First-principles data

In₃O₆W (space group P-1) by r²SCAN → mass per unit volume 7.22 g/cm3, E_compound − E_competing phases 31 meV atom⁻¹, cohesive energy (E_coh) 5.06 eV/atom
Mo₅Si₂ (space group P4₂/mmc) by r²SCAN → mass per unit volume 8.76 g/cm3, E_compound − E_competing phases 67 meV atom⁻¹, cohesive energy (E_coh) 5.64 eV/atom, DOS at EF 0.51 per eV per atom
ordered MnHg₀.₅Cd₀.₅ (space group I4/mmm) by r²SCAN → mass per unit volume 9.75 g/cm3, E_compound − E_competing phases 52 meV atom⁻¹, cohesive energy (E_coh) 1.95 eV/atom, DOS at EF 0.44 per eV per atom
NbSe₄Sn (space group C2/m) by r2SCAN+rVV10 → mass per unit volume 6.36 g/cm3, E_compound − E_competing phases 132 meV atom⁻¹, cohesive energy (E_coh) 4.10 eV/atom, DOS at EF 0.39 per eV per atom
BaPd₃Si₅ (space group C2/m) by r²SCAN → mass per unit volume 5.68 g/cm3, E_compound − E_competing phases 45 meV atom⁻¹, cohesive energy (E_coh) 4.68 eV/atom, DOS at EF 0.20 per eV per atom
Sr2NiO3 (space group Immm) by r2SCAN+U → mass per unit volume 5.53 g/cm3
BiLaO₂ (space group P-3) by r2SCAN+rVV10 → mass per unit volume 7.59 g/cm3, E_compound − E_competing phases 111 meV atom⁻¹, cohesive energy (E_coh) 5.64 eV/atom, DOS at EF 0.01 per eV per atom
InPS₂Si (space group P222) by r2SCAN+rVV10 → mass per unit volume 3.22 g/cm3, E_compound − E_competing phases 26 meV atom⁻¹, cohesive energy (E_coh) 4.00 eV/atom